{"compound": "Fe5OsAl2", "space_group": "P-4m2", "method": "r2SCAN", "cell volume per atom [Å3/atom]": 12}
{"compound": "Ni3GeS5", "space_group": "P-1", "method": "r2SCAN+rVV10", "cell volume per atom [Å3/atom]": 16}